Simulation summary

Cu2 Hf1 In2 Ni2 Zr1 (space group P-4m2) | r2SCAN | product of resistivity and electron mean free path along the least favourable axis 18.0 ×10⁻¹⁶ Ω m²
C10H15ClCuN2O2S (space group P-1) | r2SCAN+rVV10 | copper electric field gradient (Vzz) -8.25 ×10²¹ V/m² | Cu quadrupolar asymmetry parameter ηQ 0.02 | Cu NQCC (absolute value) 43.9 MHz | max. NQR freq. (Cu) 21.9 MHz | sulfur electric field gradient (Vzz) -19.3 ×10²¹ V/m² | S quadrupolar asymmetry parameter ηQ 0.80
Fe1 O12 P4 (space group C2/c) | r2SCAN+U | heat of formation -2.11 eV/atom
intermetallic La2PtSn3 (space group Pmm2) | r2SCAN | colour parameter L* 75 | colour parameter a* 3 | b* 0.00 | C*ab 3
Ge2 K2 O7 Zr1 (space group C2/c) | r2SCAN | Zr NQCC (absolute value) 14.4 MHz | max. NQR freq. (Zr) 3.82 MHz | germanium electric field gradient (Vzz) 6.85 ×10²¹ V/m² | Ge quadrupolar asymmetry parameter ηQ 0.31 | Ge NQCC (absolute value) 32.5 MHz | max. NQR freq. (Ge) 5.37 MHz
intermetallic TiFe4Pt (space group F-43m) | r2SCAN | calculated energy band gap 0.00 eV
intermetallic CsRb2InBi2 (space group Ibam) | r2SCAN+rVV10 | n(In 5p) per atom summed over filled states 1.9 | n(Bi 6s) per atom summed over filled states 1.7 | DOS-weighted average of E − E_VBM over occupied Bi 6s states -9.85 eV | n(Bi 6p) per atom summed over filled states 4.1 | DOS-weighted average of E − E_VBM over occupied Bi 6p states -1.00 eV
lithium strontium plutonium selenide (LiSr2PuSe4) (space group P2/m) | r2SCAN+rVV10 | heat of formation -2.01 eV/atom
Ag2ZrSe3 (space group P1) | r2SCAN | Pugh ratio (K/G) 2.57 | longitudinal sound velocity vL 3.26 km/s | transverse sound velocity 1.65 km/s | Debye velocity 1.85 km/s | T_Debye 194 K | minimum lattice thermal conductivity 0.45 W m⁻¹ K⁻¹
Ag4 O4 Si1 (space group P42/n) | r2SCAN | average Bader charge of Ag 0.58 e | average Bader charge of Si 3.30 e | average Bader charge of O -1.41 e
hafnium titanium tin oxide (HfTiSnO6) (space group P42nm) | r2SCAN | average Bader volume of Hf 9.9 Å3 | average Bader volume of Ti 6.9 Å3 | average Bader volume of Sn 9.8 Å3 | average Bader volume of O 13.1 Å3
Cu2ZnNiTe4 (space group I-42m) | r2SCAN+rVV10 | N(EF) 0.65 per eV per atom
Cl1 I3 Ti2 (space group Pmn21) | r2SCAN+U+rVV10 shifted to the HSE06 gap | long-wavelength index of refraction 2.08 | clamped-ion dielectric permittivity ε(∞) 4.32 | n at 589 nm 2.17 | zero-frequency electronic birefringence Δn(0) 0.091 | birefringence (λ = 589 nm) 0.147 | photon energy hν at the 1 per micron onset of direct absorption 2.65 eV
TlCu2MnTe4 (space group I-42m) | r2SCAN+rVV10 | μ_0M_s 0.20 T | spin polarization ratio at the Fermi level 99 %
barium palladium phosphide (BaPdP2) (space group Amm2) | r2SCAN+rVV10 | interband contribution to ε2 at 0.5 eV 23 | interband contribution to ε2 at 0.75 eV 10 | interband contribution to ε2 at 1 eV 4.1 | interband contribution to ε2 at 1.25 eV 2.6 | interband contribution to ε2 at 1.5 eV 3.4 | interband contribution to ε2 at 2 eV 7.6
calcium scandium sulfide (Ca2ScS3) (space group P-3m1) | r2SCAN | N(EF) 0.28 per eV per atom
palladium aluminum silicide (Pd4AlSi) (space group Pnma) | r2SCAN | n(Pd 4d) per atom summed over filled states 9.3 | Pd 4d-band center vs. EF (occupied states) -3.41 eV | n(Al 3p) per atom summed over filled states 2.1 | Al 3p-band center vs. EF (occupied states) -3.65 eV | n(Si 3p) per atom summed over filled states 2.6 | Si 3p-band center vs. EF (occupied states) -4.35 eV
O1 P4 Sc5 (space group I4) | r2SCAN | interband contribution to ε2 at 0.5 eV 11 | interband contribution to ε2 at 0.75 eV 11 | interband contribution to ε2 at 1 eV 4.1 | interband contribution to ε2 at 1.25 eV 2.7 | interband contribution to ε2 at 1.5 eV 6.2 | interband contribution to ε2 at 2 eV 10
FePdO4 (space group I41md) | r2SCAN+U | n(Fe 3d) per atom summed over filled states 5.6 | Fe 3d-band center vs. EF (occupied states) -6.09 eV | n(Pd 4d) per atom summed over filled states 7.8 | Pd 4d-band center vs. EF (occupied states) -4.14 eV | n(O 2p) per atom summed over filled states 4.9 | O 2p-band center vs. EF (occupied states) -3.44 eV
barium lanthanum nitride (BaLaN4) (space group C2) | r2SCAN | mean atomic volume 16.3 Å^3/atom
intermetallic Pt5Cu6Au (space group Cmmm) | r2SCAN | interband contribution to ε2 at 3 eV 12 | interband contribution to ε2 at 5 eV 5.2
F5 O1 V2 (space group P1) | r2SCAN+U | electron DOS mass mde 8.3 m_e | effective density of states in the conduction band at 300 K 6e+20 per cm³ | separation between the lowest conduction band and the next one of the same spin 0.15 eV | effective mass of holes 13 m_e | valence-band density-of-states effective mass 9.7 m_e | effective DOS Nv (T = 300 K) 7.6e+20 per cm³
Cs2EuP2O7 (space group C2/c) | r2SCAN shifted to the HSE06 gap | photon energy hν at the 1 per micron onset of direct absorption 3.76 eV | calculated absorption threshold measured from the band-gap energy 0.86 eV | photon energy hν at the 10 per micron onset of direct absorption 4.47 eV | direct optical absorption coefficient α at λ = 589 nm 0.00 per μm | theoretical maximum power conversion efficiency of a 0.5 μm thick solar cell from direct absorption 1.0 %
sodium silver bromide (NaAg4Br6) (space group Amm2) | r2SCAN+rVV10 | product of resistivity and electron mean free path along the least favourable axis 232 ×10⁻¹⁶ Ω m²